{"compound": "SrNiF6", "space_group": "R-3m", "system": "O on F's site", "method": "HSE", "E(+/0) - E_VBM [eV]": 1.19, "E_CBM - E(+/0) [eV]": 2.75}
{"compound": "ZnYPO", "space_group": "#166", "system": "substitutional zirconium impurity at the yttrium site (Zr_{Y})", "method": "HSE", "E(+/0) - E_VBM [eV]": 1.64, "E_CBM - E(+/0) [eV]": 0.41, "E(0/−) - E_VBM [eV]": 1.71, "E_CBM - E(0/−) [eV]": 0.33}
{"compound": "YCaLiBr6", "space_group": "#163", "system": "substitutional oxygen impurity at the bromine site (O_{Br})", "method": "HSE", "E(+/−) - E_VBM [eV]": 0.94, "E_CBM - E(+/−) [eV]": 4.28}
{"compound": "monoclinic ZrO2", "system": "interstitial potassium (K_{i})", "method": "DD-RSH-CAM", "remark": "further charges may be stable", "E(+/0) - E_VBM [eV]": 5.46, "E_CBM - E(+/0) [eV]": 0.82}
{"compound": "GaCdON", "space_group": "#29", "system": "oxygen on the nitrogen site (O_{N})", "method": "r2SCAN with HSE06 band edges", "remark": "Its formation energy is below zero at every Fermi level, so either the crystal takes up this defect in bulk, or a competing phase that would limit it isn't listed", "E(+/0) - E_VBM [eV]": 1.63, "E_CBM - E(+/0) [eV]": 0.02}
{"compound": "Ca4Bi2O", "space_group": "I4/mmm", "system": "interstitial O", "method": "r2SCAN+rVV10 with HSE06 band edges", "remark": "further charges may be stable", "E(0/2−) - E_VBM [eV]": 0.50, "E_CBM - E(0/2−) [eV]": 0.93}
{"compound": "MgO", "space_group": "#225", "system": "substitutional sulfur impurity at the oxygen site (S_{O})", "method": "DD-RSH-CAM", "remark": "further charges may be stable", "E(4+/0) - E_VBM [eV]": 1.96, "E_CBM - E(4+/0) [eV]": 6.61}
{"compound": "WSb2O6", "space_group": "#2", "system": "native antimony interstitial (Sb_{i})", "method": "r2SCAN with HSE06 band edges", "remark": "further charges may be stable", "E(5+/3+) - E_VBM [eV]": 0.84, "E_CBM - E(5+/3+) [eV]": 1.61}
{"compound": "hexagonal La2O3", "space_group": "#164", "system": "hafnium–nitrogen defect pair (Hf_{La}–N_{O})", "method": "HSE", "remark": "the host may rearrange around Hf_La–N_O(+6); Hf_La–N_O(+6) may not be converged; Hf_La–N_O(+5) may not be converged", "E(6+/5+) - E_VBM [eV]": 1.15, "E_CBM - E(6+/5+) [eV]": 4.16}
{"compound": "Zn2CdMgTe4", "space_group": "#121", "system": "vacancy on the zinc sublattice (V_{Zn})", "method": "HSE", "remark": "further charges may be stable", "E(2+/0) - E_VBM [eV]": 0.15, "E_CBM - E(2+/0) [eV]": 2.08, "E(0/2−) - E_VBM [eV]": 0.70, "E_CBM - E(0/2−) [eV]": 1.54}
{"compound": "In2Se2S", "space_group": "C2/m", "system": "S on In's site, site 4i at 0.12 0 0.44", "method": "HSE", "remark": "The perfect crystal gains by a distortion that a defect or a carrier set off in another calculation, so it is probably unstable at 0 K, and these numbers are for the undistorted form", "E(+/0) - E_VBM [eV]": 1.02, "E_CBM - E(+/0) [eV]": 0.97, "E(0/−) - E_VBM [eV]": 1.02, "E_CBM - E(0/−) [eV]": 0.97}
{"compound": "W3Se4S2", "space_group": "P-6m2", "system": "S vacancy", "method": "DD-RSH-CAM", "remark": "further charges may be stable; The perfect crystal gains by a distortion that a defect or a carrier set off in another calculation, so it is probably unstable at 0 K, and these numbers are for the undistorted form", "E(0/−) - E_VBM [eV]": 1.02, "E_CBM - E(0/−) [eV]": 0.15}